Computed values

[HISS] Mo2As2P [Imm2], Imm2 order with 10% unlike pairs (remark: doubtful: it includes the strain energy of another functional's geometry): ΔE relative to the Imm2 ordered structure (30% unlike pairs) = 13.15 meV/atom